{"compound": "C7Si5", "space_group": "C2", "method": "GFN1-xTB (tight binding)", "shear modulus (VRH average) [GPa]": 136.7, "Young's modulus (Voigt–Reuss–Hill average) [GPa]": 340.6, "polycrystalline Poisson's ratio ν (Hill average)": 0.246, "Vickers hardness predicted by an empirical model [GPa]": 20.65, "speed of sound (longitudinal, polycrystalline) [km/s]": 11.62, "vt (polycrystal) [km/s]": 6.745}
{"compound": "Ti2Ta2Si3Ge", "space_group": "Pmm2, No. 25", "method": "MACE-MPA-0 (machine-learned potential)", "shear modulus (VRH average) [GPa]": 65.95, "Young's modulus (Voigt–Reuss–Hill average) [GPa]": 170.3}